Ti3NiGa2C (space group Fd-3m) was studied in DFT (r2SCAN), where its Ni NQCC (absolute value) equals 6.35 MHz, its highest-frequency Ni NQR line equals 3.17 MHz, its main component V_zz of the EFG tensor at Ga equals 2.61 ×10²¹ V/m², its EFG asymmetry parameter η at the Ga site equals 0.00, its Ga NQCC (absolute value) equals 10.8 MHz and its highest-frequency Ga NQR line equals 5.39 MHz.